First-principles data

crystal; symmetry; system; functional; remark; result
tetragonal LaSc2Al2; P4/mbm, No. 127; -; SevenNet-l3i5 (machine-learned potential); -; formation energy -0.37 eV/atom
rhombohedral Ba8RhAu4; R-3m, No. 166; neutral antisite rhodium on the gold sublattice (site 1 of 2), 26-atom simulation cell, with respect to the elemental phases; hybrid DFT (HSE06); doubtful: it includes the strain energy of another functional's geometry; formation energy 1.43 eV
hexagonal Ag3InGa3; P6_3/mmc, No. 194; (0001) slab, film thickness 7.1 Å; DFT (r2SCAN); doubtful; density of states within about 0.2 eV of the Fermi level 0.411 states/eV per atom
monoclinic In3Au2P5; C2/m, No. 12; -; DFT (PBEsol); -; density of states within about 0.4 eV of the Fermi level 0.449 states/eV per atom
tetragonal TiAu3Zn2; P4/mmm, No. 123; (110) slab, film thickness 8.6 Å; DFT (PBEsol); -; surface energy 1.28 J/m2
YMn2Ga4; I4/mmm; (101) surface, 8.0 Å film; hybrid DFT (HSE06); -; "density of states within about 0.2 eV of the Fermi level 0.361 states/eV per atom; spin polarisation near the Fermi level -12.45 %; largest spin moment on one atom 4.382 μB"
Ru2B3; P63/mmc; Sc substituting for Ru, 1 in 16; DFT-LDA; doubtful: it includes the strain energy of another functional's geometry; substitution energy 1.15 eV
tetragonal Fe13Co2Pt; P4/mmm, No. 123; -; hybrid DFT (HSE06); -; "density of states within about 0.4 eV of the Fermi level 0.362 states/eV per atom; spin polarisation near the Fermi level -41.96 %; largest spin moment on one atom 3.114 μB"
monoclinic NbCuTe2; P2_1/m, No. 11; (001) slab, film thickness 13.8 Å; r2SCAN+SOC; -; work function 4.22 eV
CrPd14Te; P4/mmm; neutral Pd vacancy (site 3 of 5), 32-atom cell; r2SCAN+rVV10; doubtful; net spin moment of the cell 4.867 μB
monoclinic Cd4HgZn2S7; Cm, No. 8; sulfur-site phosphorus (site 3 of 7), 1 out of 21; PET-OMat-S+D3(BJ) (machine-learned potential); -; substitution energy 2.04 eV
Ca2CoWO6; P21/c; neutral Co vacancy, 40-atom cell; DFT (PBEsol); -; "net spin moment of the cell 7 μB; largest spin moment on one atom 2.717 μB"
monoclinic In4Al4P3As5; Cm, No. 8; indium-site cadmium (site 2 of 4), 1 out of 8; optB88-vdW; doubtful: it includes the strain energy of another functional's geometry; substitution energy 0.71 eV
orthorhombic Ag2Au2AsF; Fdd2, No. 43; (010) slab, film thickness 3.6 Å; GAM; -; ionization energy 4.84 eV
orthorhombic Nb3MoN4; Amm2, No. 38; -; MACE-MPA-0 (machine-learned potential); -; bulk modulus 398 GPa
tetragonal RuCo2Cu; P4/mmm, No. 123; neutral vacancy on the cobalt sublattice, 32-atom simulation cell, with respect to the elemental phases; DFT (PBEsol); -; formation energy 1.46 eV
monoclinic ordered Hf0.4Zr0.6Se2; C2/m, No. 12; freestanding sheet, 1L; HSE06+D3; -; ionization energy 6.14 eV
hexagonal Ti2Co3Si; P6_3/mmc, No. 194; -; hybrid DFT (HSE06); -; density of states within about 0.4 eV of the Fermi level 0.585 states/eV per atom
ZrTi3N2; Amm2; (010) surface, 3.5 Å film; r2SCAN+SOC; -; density of states within about 0.2 eV of the Fermi level 0.778 states/eV per atom
Au2AgAlTe4; I-42m; neutral Au-on-Te antisite, 32-atom cell; MS-B86bl; -; density of states within about 0.4 eV of the Fermi level 0.511 states/eV per atom
monoclinic Al2S2Se; C2/m, No. 12; freestanding sheet, 1L; PET-MAD-S 1.6+D3(BJ) (machine-learned potential); -; formation energy -1.08 eV/atom
Si4C3Sn; R3m; (11-20) surface, 6.6 Å film; DFT (PBEsol); -; work function 4.75 eV
trigonal ordered Ta0.25Nb1.75N; P3m1, No. 156; neutral vacancy on the nitrogen sublattice (site 1 of 4), 48-atom simulation cell, with respect to the elemental phases; DFT (PBEsol); -; formation energy 3.54 eV
tetragonal PtPd12In3; P4/mmm, No. 123; neutral vacancy on the indium sublattice (site 2 of 2), 32-atom supercell; DFT (r2SCAN); -; density of states within about 0.4 eV of the Fermi level 1.021 states/eV per atom